First-principles data

formula  symmetry  functional  cell parameter a [Å]  b [Å]  unit-cell parameter c [Å]  calculated density [g/cc]  average distance from each atom to its closest neighbor [Å]  conventional unit cell angle β [°]
HfVSe4  C2/m  rev-vdW-DF2  13.66  3.561  6.185  6.738  2.561  116.7